Hg4MgSe3Te2 (R3m) was studied in PET-MAD-S 1.6 (machine-learned potential), where its bulk modulus equals 42 GPa.
BAl3P2Sb2 (Cm) was studied in PET-OMat-S (machine-learned potential), where its bulk modulus equals 69 GPa.
ZrPtSn (F-43m) was studied in DFT-r2SCAN, where its bulk modulus equals 147 GPa.
Ba3Cu2O4Se2Sr (I4mm) was studied in DFT-PBEsol, where its bulk modulus equals 68 GPa.
Within DFT-PBEsol, MnNi10Pd (C2/m) is found to have a bulk modulus of 218 GPa.
NaAg3HfSe4 (P-43m) was studied in PET-OMAD-S (machine-learned potential), where its bulk modulus equals 33 GPa.
C3HfTa2V (R3m) was studied in DFT-PBEsol, where its bulk modulus equals 245 GPa.
Within DFT-PBEsol, IrO4Tl4 (C2/m) is found to have a bulk modulus of 23 GPa.
S2Sc2Se (Immm) was studied in DFT-PBEsol, where its bulk modulus equals 59 GPa.
AuCuY10 (I4/mmm) was studied in DFT-PBEsol, where its bulk modulus equals 49 GPa.
Ba2O6PSb (Fm-3m) was studied in GAM, where its bulk modulus equals 130 GPa.
Within PET-OMat-S (machine-learned potential), Mg5Pt3 (Cmmm) is found to have a bulk modulus of 91 GPa.
Within DFT-PBEsol, NbW6 (R-3m) is found to have a bulk modulus of 304 GPa.
Cd4SSe2Te (Pc) was studied in Stillinger-Weber (force field), where its bulk modulus equals 52 GPa.
Al6LuTi (P4/mmm) was studied in MACE-MPA-0 (machine-learned potential), where its bulk modulus equals 96 GPa.
TlScTe2 (R3m) was studied in PET-OMat-S (machine-learned potential), where its bulk modulus equals 32 GPa.
AuCa2In3 (Cm) was studied in PET-OMat-S (machine-learned potential), where its bulk modulus equals 46 GPa.
Within PET-MAD-S 1.6 (machine-learned potential), TaNbPd (P4/nmm) is found to have a bulk modulus of 153 GPa.
Within PET-OMat-S (machine-learned potential), SrZrRh2 (P4/mmm) is found to have a bulk modulus of 93 GPa.
Ca2NSbSr (P4/mmm) was studied in GAM, where its bulk modulus equals 46 GPa.
Within SevenNet-0 (machine-learned potential), Ge2NbSi2Ti3 (Pm) is found to have a bulk modulus of 122 GPa.
LaPt2ScZn (I-4m2) was studied in DFT-HSE06, where its bulk modulus equals 105 GPa.
PSYZn (R-3m) was studied in PET-OMAD-S+D3(BJ) (machine-learned potential), where its bulk modulus equals 59 GPa.
HgOSbSe (C2) was studied in DFT-PBEsol, where its bulk modulus equals 28 GPa.